| compound | case | functional | remark | forward barrier from the adsorbed state [eV] | TS energy relative to isolated reactants [eV] | reverse activation energy relative to the adsorbed products [eV] |
|---|---|---|---|---|---|---|
| (101) surface of α-cristobalite SiO$_2$ with 4.9 Q³ silanols per nm² | reaction O-AlMe2* + tBuOH → O-AlMe(OtBu)* + CH4 (co-reactant's ligand exchange; following O-H* + AlMe3 → O-AlMe2* + CH4; the grafted Al is bonded to one O and one OH of the surface), simulation cell of area 1.63 nm² | RPBE//r2SCAN+rVV10 | r2SCAN+rVV10 missed its lab check on barriers | 0.81 | 0.51 | 1.35 |